At the rev-vdW-DF2 level, ordered WSe1.5Te0.5 (space group No. 156) (under uniaxial strain of -1% in the [11-20] direction) shows a length of lattice vector a of 3.355 Å, a c-axis length of 13.37 Å, a ρ of 9.383 g/cc, a mean distance to the closest neighbouring atom of 2.577 Å, a shortest W nearest-neighbour distance of 2.544 Å and a d_max from W to its first coordination shell of 2.722 Å.